| crystal | system | method | remark | result |
|---|---|---|---|---|
| amorphous oxide of In and Zn in the atomic ratio 1:2 | O atom (bonded to 1 In and 3 Zn; 2.70 Å from the defect) at an O vacancy holding one H (charge -1; as H on metal; the missing O was bonded to 2 In and 2 Zn; nearest metals Zn at 1.9 Å, In at 2.1 Å, In at 2.3 Å, Zn at 2.7 Å and Zn at 3.2 Å) | HSE06 on r2SCAN geometries | such values missed their lab check; a learned potential made the glass; it may ionize in a larger cell; metals trap two of the electrons, and in HSE06 such forms are almost never as stable as charge +1 | ¹⁷O quadrupole coupling constant (C_Q) -1.49 MHz |
| amorphous oxide with a metal composition of In:Ga:Zn = 3:1:1 | O atom (bonded to 2 In and 1 Ga at 1.82 to 2.13 Å), melt-quench model no. 6, without defects | HSE06 on r2SCAN geometries | such values missed their lab check; a learned potential made the glass | ¹⁷O quadrupole coupling constant (C_Q) 6.23 MHz |
| amorphous oxide of In and Ga in the atomic ratio 2:1 | O atom (bonded to 2 In and 1 Ga; 3.90 Å from the defect) at an O vacancy holding one H (charge +1; as H on metal; the missing O was bonded to 2 In and 1 Ga; nearest metals In at 1.9 Å, Ga at 2.0 Å, In at 2.5 Å, In at 3.4 Å and In at 3.4 Å) | HSE06 on r2SCAN geometries | such values missed their lab check; a learned potential made the glass | ¹⁷O quadrupole coupling constant (C_Q) 4.98 MHz |
| amorphous oxide with a metal composition of In:Ga:Zn = 5:1:3 | O atom (of a hydroxyl; neighbours Zn at 2.06 Å (which has 4 O), Zn at 2.09 Å (4 O), In at 2.27 Å (4 O); H at 0.987 Å; 0.99 Å from the defect) at an O vacancy holding two H (charge +2; as one H on metal and a hydroxyl; the missing O was bonded to 2 In, 1 Ga and 1 Zn; nearest metals In at 2.2 Å, Zn at 2.2 Å, In at 2.3 Å, Ga at 2.3 Å and In at 3.4 Å) | HSE06 on r2SCAN geometries | such values missed their lab check; a learned potential made the glass | ¹⁷O quadrupole coupling constant (C_Q) -4.87 MHz; EFG tensor asymmetry 0.29 |
| amorphous oxide of In and Zn in the atomic ratio 1:5 | O atom (of a hydroxyl; neighbours Zn at 2.04 Å (which has 4 O), Zn at 2.05 Å (4 O), In at 2.14 Å (5 O); H at 0.979 Å; 0.98 Å from the defect) at interstitial H (charge +1; as a hydroxyl; nearest metals In at 2.5 Å, Zn at 2.5 Å, Zn at 2.6 Å, Zn at 2.8 Å and Zn at 2.8 Å) | LAK on r2SCAN geometries | such values missed their lab check; a learned potential made the glass; includes a lasting rearrangement of the glass | ¹⁷O quadrupole coupling constant (C_Q) -5.53 MHz; EFG tensor asymmetry 0.54 |
| amorphous InGaZnO<sub>4</sub> quenched at 3 K/ps | O atom (bonded to 3 In; 2.90 Å from the defect) at an O vacancy with one H 2.3 Å away (charge -1; as H on metal; the missing O was bonded to 2 In and 1 Ga; the metals nearest to the vacant site are Ga at 1.4 Å, In at 1.8 Å, In at 2.2 Å, Ga at 3.3 Å and Zn at 3.5 Å) | r2SCAN meta-GGA | such values missed their lab check; a learned potential made the glass; metals trap two of the electrons, and in HSE06 such forms are almost never as stable as charge +1 | ¹⁷O quadrupole coupling constant (C_Q) 4.82 MHz; EFG tensor asymmetry 0.51 |
| amorphous oxide of Ga and Zn in the atomic ratio 1:1 | O atom (bonded to 2 Ga and 2 Zn; to 2 Ga and 1 Zn without the defect; 2.78 Å from the defect) at interstitial H (charge -1; as H on metal; nearest metals Zn at 1.7 Å, Zn at 1.8 Å, Ga at 3.0 Å, Ga at 3.1 Å and Ga at 3.1 Å) | LAK on r2SCAN geometries | such values missed their lab check; a learned potential made the glass; usually not the lowest form at this charge | ¹⁷O quadrupole coupling constant (C_Q) 4.07 MHz |
| amorphous form of Ga<sub>2</sub>O<sub>3</sub> | O atom (bonded to 3 Ga; to 4 Ga without the defect; 3.41 Å from the defect) at interstitial H (charge -1; as a hydroxyl; nearest metals Ga at 2.5 Å, Ga at 2.5 Å, Ga at 2.7 Å, Ga at 2.9 Å and Ga at 3.1 Å) | LAK on r2SCAN geometries | such values missed their lab check; a learned potential made the glass; metals trap two of the electrons | ¹⁷O quadrupole coupling constant (C_Q) 5.34 MHz |
| amorphous oxide of In and Ga in the atomic ratio 1:1 | O atom (bonded to 4 In; to 3 In without the defect; 3.91 Å from the defect) at an O vacancy (charge +2; the missing O was bonded to 4 In; nearest metals In at 2.1 Å, In at 2.2 Å, In at 2.2 Å, In at 2.2 Å and Ga at 3.4 Å) | r2SCAN meta-GGA | such values missed their lab check; a learned potential made the glass | ¹⁷O quadrupole coupling constant (C_Q) 2.36 MHz; EFG tensor asymmetry 0.50 |
| amorphous In-Ga-Zn oxide (In:Ga:Zn = 2:3:1) | O atom (bonded to 1 In and 1 Ga; 3.86 Å from the defect) at interstitial H (charge +1; as a hydroxyl; nearest metals Ga at 2.6 Å, In at 2.7 Å, In at 2.7 Å, Zn at 3.2 Å and Ga at 3.2 Å) | LAK on r2SCAN geometries | such values missed their lab check; a learned potential made the glass; includes a lasting rearrangement of the glass | ¹⁷O quadrupole coupling constant (C_Q) -5.71 MHz |
| amorphous oxide of In and Ga in the atomic ratio 1:2 | O atom (bonded to 1 In and 2 Ga; 2.74 Å from the defect) at an O vacancy holding one H (charge -1; as H on metal; the missing O was bonded to 3 Ga; nearest metals Ga at 1.9 Å, Ga at 2.2 Å, Ga at 2.5 Å, Ga at 2.5 Å and Ga at 2.9 Å) | LAK on r2SCAN geometries | such values missed their lab check; a learned potential made the glass; metals trap two of the electrons, and in HSE06 such forms are almost never as stable as charge +1; includes a lasting rearrangement of the glass | ¹⁷O quadrupole coupling constant (C_Q) 4.94 MHz |
| amorphous oxide with a metal composition of In:Ga:Zn = 3:1:2 | O atom (bonded to 2 In and 2 Zn; 3.30 Å from the defect) at an O vacancy (charge 0; the missing O was bonded to 1 In and 2 Zn; nearest metals Zn at 1.7 Å, Zn at 1.8 Å, In at 1.8 Å, In at 3.2 Å and Ga at 3.5 Å) | HSE06 on r2SCAN geometries | such values missed their lab check; a learned potential made the glass | ¹⁷O quadrupole coupling constant (C_Q) 2.75 MHz |
| amorphous oxide of Ga and Zn in the atomic ratio 1:5 | O atom (bonded to 1 Ga and 3 Zn; 2.95 Å from the defect) at an O vacancy (charge 0; the missing O was bonded to 4 Zn; nearest metals Zn at 1.5 Å, Zn at 1.8 Å, Zn at 1.9 Å, Zn at 2.5 Å and Zn at 3.3 Å) | r2SCAN meta-GGA | such values missed their lab check; a learned potential made the glass | ¹⁷O quadrupole coupling constant (C_Q) -2.84 MHz; EFG tensor asymmetry 0.49 |
| amorphous oxide with a metal composition of In:Ga:Zn = 1:2:1 | O atom (bonded to 2 In, 1 Ga and 1 Zn; 3.98 Å from the defect) at interstitial H (charge +1; as a hydroxyl; nearest metals Zn at 2.3 Å, In at 2.4 Å, Ga at 2.6 Å, In at 2.6 Å and Ga at 2.8 Å) | LAK on r2SCAN geometries | such values missed their lab check; a learned potential made the glass; the sign means little, as η is near 1 | ¹⁷O quadrupole coupling constant (C_Q) -2.65 MHz |
| amorphous In-Ga-Zn oxide (In:Ga:Zn = 2:1:3) | O atom (bonded to 2 In and 2 Zn; 3.91 Å from the defect) at interstitial H (charge -1; as a hydroxyl; nearest metals Zn at 2.2 Å, In at 2.4 Å, In at 2.6 Å, Zn at 2.7 Å and Zn at 2.8 Å) | LAK on r2SCAN geometries | such values missed their lab check; a learned potential made the glass; it may ionize in a larger cell; metals trap two of the electrons, and in HSE06 such forms are almost never as stable as charge +1 | ¹⁷O quadrupole coupling constant (C_Q) 2.49 MHz |
| amorphous oxide with a metal composition of In:Ga:Zn = 2:1:2 | O atom (bonded to 3 In and 1 Ga; 3.29 Å from the defect) at an O vacancy (charge +2; the missing O was bonded to 2 In and 1 Zn; nearest metals In at 1.7 Å, In at 2.4 Å, Zn at 2.8 Å, Ga at 3.1 Å and Zn at 3.5 Å) | LAK on r2SCAN geometries | such values missed their lab check; a learned potential made the glass | ¹⁷O quadrupole coupling constant (C_Q) 0.88 MHz |
| amorphous oxide of In and Ga in the atomic ratio 1:5 | O atom (bonded to 3 Ga at 1.87 to 1.88 Å), melt-quench model no. 3, without defects | HSE06 on r2SCAN geometries | such values missed their lab check; a learned potential made the glass | ¹⁷O quadrupole coupling constant (C_Q) 6.30 MHz |
| amorphous oxide of In and Ga in the atomic ratio 3:1 | O atom (bonded to 3 In; 2.80 Å from the defect) at interstitial H (charge -1; as H on metal; nearest metals In at 1.8 Å, In at 1.9 Å, Ga at 2.8 Å, In at 3.1 Å and In at 3.4 Å) | HSE06 on r2SCAN geometries | such values missed their lab check; a learned potential made the glass; usually not the lowest form at this charge | ¹⁷O quadrupole coupling constant (C_Q) 6.70 MHz |
| amorphous Ga-Zn oxide (Ga:Zn = 5:1) | O atom (bonded to 2 Ga and 1 Zn; 3.31 Å from the defect) at an O vacancy (charge 0; the missing O was bonded to 3 Ga; nearest metals Ga at 1.6 Å, Ga at 1.7 Å, Ga at 2.1 Å, Zn at 2.8 Å and Ga at 3.0 Å) | HSE06 on r2SCAN geometries | such values missed their lab check; a learned potential made the glass | ¹⁷O quadrupole coupling constant (C_Q) 4.87 MHz |
| amorphous oxide with a metal composition of In:Ga:Zn = 4:2:3 | O atom (bonded to 3 In and 1 Ga; 3.77 Å from the defect) at an O vacancy holding one H (charge -1; as H on metal; the missing O was bonded to 3 In and 1 Zn; nearest metals In at 2.0 Å, In at 2.0 Å, Zn at 2.3 Å, In at 2.7 Å and Zn at 3.2 Å) | HSE06 on r2SCAN geometries | such values missed their lab check; a learned potential made the glass; it may ionize in a larger cell; metals trap two of the electrons, and in HSE06 such forms are almost never as stable as charge +1 | ¹⁷O quadrupole coupling constant (C_Q) 3.08 MHz |
| amorphous oxide of In and Zn in the atomic ratio 2:1 | O atom (bonded to 3 In and 1 Zn at 2.09 to 2.28 Å), melt-quench model no. 7, without defects | r2SCAN meta-GGA | such values missed their lab check; a learned potential made the glass | ¹⁷O quadrupole coupling constant (C_Q) 2.12 MHz; EFG tensor asymmetry 0.82 |
| amorphous oxide of Ga and Zn in the atomic ratio 1:2 | O atom (bonded to 3 Zn; to 4 Zn without the defect; 3.01 Å from the defect) at an O vacancy (charge +2; the missing O was bonded to 1 Ga and 2 Zn; nearest metals Ga at 1.9 Å, Zn at 2.6 Å, Zn at 3.0 Å, Ga at 3.0 Å and Zn at 3.6 Å) | r2SCAN meta-GGA | such values missed their lab check; a learned potential made the glass | ¹⁷O quadrupole coupling constant (C_Q) 2.98 MHz; EFG tensor asymmetry 0.56 |
| amorphous oxide with a metal composition of In:Ga:Zn = 1:1:4 | O atom (bonded to 1 In and 3 Zn; 3.05 Å from the defect) at an O vacancy holding two H (charge +2; as one H on metal and a hydroxyl; the missing O was bonded to 1 In, 1 Ga and 2 Zn; nearest metals Ga at 1.9 Å, Zn at 2.0 Å, In at 2.6 Å, Ga at 3.3 Å and Zn at 3.5 Å) | LAK on r2SCAN geometries | such values missed their lab check; a learned potential made the glass; the structure isn't a minimum in HSE06 | ¹⁷O quadrupole coupling constant (C_Q) 2.78 MHz |
| amorphous oxide with a metal composition of In:Ga:Zn = 3:2:1 | O atom (bonded to 3 In and 1 Ga; 3.27 Å from the defect) at an O vacancy holding one H (charge -1; as H on metal; the missing O was bonded to 1 In, 2 Ga and 1 Zn; nearest metals Ga at 1.8 Å, In at 1.9 Å, Ga at 2.3 Å, Zn at 2.3 Å and Ga at 3.5 Å) | HSE06 on r2SCAN geometries | such values missed their lab check; a learned potential made the glass; metals trap two of the electrons, and in HSE06 such forms are almost never as stable as charge +1 | ¹⁷O quadrupole coupling constant (C_Q) 2.82 MHz |
| amorphous oxide of In and Zn in the atomic ratio 5:1 | O atom (bonded to 3 In at 2.05 to 2.16 Å), melt-quench model no. 5, without defects | r2SCAN meta-GGA | such values missed their lab check; a learned potential made the glass | ¹⁷O quadrupole coupling constant (C_Q) 3.80 MHz; EFG tensor asymmetry 0.62 |
| amorphous oxide of Ga and Zn in the atomic ratio 2:1 | O atom (bonded to 3 Ga; 2.83 Å from the defect) at an O vacancy holding two H (charge +2; as one H on metal and a hydroxyl; the missing O was bonded to 2 Ga and 1 Zn; nearest metals Ga at 1.7 Å, Zn at 2.0 Å, Ga at 2.5 Å, Zn at 2.9 Å and Ga at 3.1 Å) | r2SCAN meta-GGA | such values missed their lab check; a learned potential made the glass; includes a lasting rearrangement of the glass | ¹⁷O quadrupole coupling constant (C_Q) 5.18 MHz; EFG tensor asymmetry 0.23 |
| amorphous oxide with a metal composition of In:Ga:Zn = 4:1:1 | O atom (bonded to 3 In at 2.05 to 2.22 Å), melt-quench model no. 7, without defects | r2SCAN meta-GGA | such values missed their lab check; a learned potential made the glass | ¹⁷O quadrupole coupling constant (C_Q) 5.68 MHz; EFG tensor asymmetry 0.60 |
| amorphous oxide with a metal composition of In:Ga:Zn = 1:1:2 | O atom (bonded to 1 In, 1 Ga and 2 Zn at 1.87 to 2.31 Å), melt-quench model no. 8, without defects | HSE06 on r2SCAN geometries | such values missed their lab check; a learned potential made the glass | ¹⁷O quadrupole coupling constant (C_Q) 3.75 MHz |
| amorphous oxide with a metal composition of In:Ga:Zn = 2:1:1 | O atom (bonded to 3 In and 1 Ga; 3.16 Å from the defect) at an O vacancy holding two H (charge 0; as two H on metals; the missing O was bonded to 3 In; nearest metals In at 1.9 Å, In at 2.1 Å, In at 2.3 Å, In at 3.1 Å and Ga at 3.4 Å) | r2SCAN meta-GGA | such values missed their lab check; a learned potential made the glass | ¹⁷O quadrupole coupling constant (C_Q) -2.34 MHz; EFG tensor asymmetry 0.74 |
| amorphous oxide with a metal composition of In:Ga:Zn = 1:4:1 | O atom (bonded to 3 Ga at 1.86 to 1.88 Å), melt-quench model no. 5, without defects | r2SCAN meta-GGA | such values missed their lab check; a learned potential made the glass | ¹⁷O quadrupole coupling constant (C_Q) 5.76 MHz; EFG tensor asymmetry 0.17 |
| amorphous form of In<sub>2</sub>O<sub>3</sub> | O atom (bonded to 4 In at 2.10 to 2.33 Å) (the higher in coupling of 2 such), melt-quench model no. 5, without defects | r2SCAN meta-GGA | such values missed their lab check; a learned potential made the glass | ¹⁷O quadrupole coupling constant (C_Q) 1.89 MHz; EFG tensor asymmetry 0.32 |
| amorphous oxide with a metal composition of In:Ga:Zn = 5:1:6 | O atom (bonded to 1 Ga and 2 Zn; 3.09 Å from the defect) at an O vacancy (charge +2; the missing O was bonded to 3 In and 1 Ga; nearest metals In at 2.4 Å, In at 2.5 Å, Ga at 2.6 Å, In at 2.8 Å and Zn at 3.4 Å) | LAK on r2SCAN geometries | such values missed their lab check; a learned potential made the glass | ¹⁷O quadrupole coupling constant (C_Q) 4.95 MHz |